octalithium stannate (Li8SnO6) [P63cm] by DFT-LDA → ρ_calc 3.200 g/cm3, mean nearest-neighbour (NN) spacing 1.909 Å, a-axis length 5.534 Å, lattice parameter c 10.57 Å, mean Sn-site bond distance (CN = 4) 1.947 Å
CuAsO2 [Immm], at 4 GPa by DFT (PBE) → enthalpy difference with respect to the P3m1 structure -93.47 meV/atom
IrRh2Co9 [P-62m], +0.75% biaxial strain in the (0001) plane by DFT (PBEsol) (remark: doubtful: the average over energy may be far from the value at the Fermi level itself, and can even change the other way) → electronic DOS in a window of about ±0.4 eV centered on the Fermi energy 1.152 states/eV per atom
ordered ZnSe0.5Te0.5 [R3m] by DFT-LDA (remark: without LO-TO splitting) → highest-frequency Γ mode without LO–TO splitting 223 1/cm
NiAs-type nickel bismuthide by PET-OMat-S (machine-learned potential) → cell volume per atom 19.6 Å³ per atom
GaSe, sheet by r²SCAN+D3(BJ) → IP 6.09 eV
half-Heusler TiNiSn [F-43m] by HSE06 hybrid DFT → computed VBM–CBM gap 0.63 eV
LaSiGeTaO8 [I-4m2] by SevenNet-0 (machine-learned potential) → Hill shear modulus 30.60 GPa, modulus of elasticity (Hill average) 86.37 GPa, c11 262.7 GPa, c12 71.70 GPa, c13 110.0 GPa, c33 392.4 GPa
ordered Ta0.25Nb0.75P [Pmm2] by MACE-MPA-0 (machine-learned potential) (remark: without LO-TO splitting) → highest-frequency Γ mode without LO–TO splitting 294 1/cm
VReS4 [P-6m2], -1.5% biaxial strain in the (0001) plane by DFT (PBE) → electronic DOS in a window of about ±0.2 eV centered on the Fermi energy 0.790 states/eV per atom
ordered Zr0.5Hf0.5Ge [Pmmn] by PW91 (remark: doubtful: it includes the strain energy of another functional's geometry) → formation energy from the elements -0.54 eV atom⁻¹
SbAgSn2Al2 [P-6m2], at 6 GPa by DFT (PBE) → volumetric strain -8.343 %